According to DFT-r2SCAN, hexagonal BMo₃ (space group No. 182) has a formation energy of 0.04 eV per atom. At the DFT-HSE06 level, CoCrO(AsO4) (space group C2/c) shows a magnetic moment of 0.00 Bohr magnetons per atom. According to DFT-r2SCAN, trigonal Au₂CaGe₂La (space group No. 164) has a formation energy of -0.86 eV per atom. According to r2SCAN+U fit to orders, triclinic Cr₄F₁₂K₃ (space group No. 1) (transition: Curie) has a paramagnetic Curie temperature θp by total-energy mapping of magnetic orders of 352 K, a width of the magnon spectrum from mapping the energies of magnetic orders onto a spin model of 123 meV and a spin wave stiffness coefficient from exchange constants fitted to spin configurations of 84 meV Å². According to r2SCAN+rVV10, LaHSe (space group P-6m2) has a formation energy of -1.76 eV per atom. According to DFT-r2SCAN, Na2RhAs (space group Cmcm) has a density of 4.41 g/cm³, a decomposition energy (negative if stable) of 167 meV per atom, a cohesive energy (E_coh) of 2.95 eV per atom and a density of states at the Fermi energy of 0.30 per eV per atom. According to DFT-r2SCAN, monoclinic As₃K₂Mo₃Rb (space group No. 11) has an atomic volume of 28.6 Å³ per atom. At the r2SCAN+U level, monoclinic O₈V₇ (space group No. 5) shows a magnetic moment of 0.20 Bohr magnetons per atom. At the r2SCAN+rVV10 level, orthorhombic AgBrHgO (space group No. 51) shows a magnetic moment of 0.00 Bohr magnetons per atom. According to r2SCAN+D4, monoclinic (H₃O)Cl₃·H₂O (space group No. 11) has a magnetic moment of 0.00 Bohr magnetons per atom. According to DFT-r2SCAN, triclinic Be₄Cl₃F₅ (space group No. 1) has a formation energy of -2.79 eV per atom. At the r2SCAN+U level, orthorhombic Cs₂FeO₅P (space group No. 40) shows a magnetic moment of 0.00 Bohr magnetons per atom.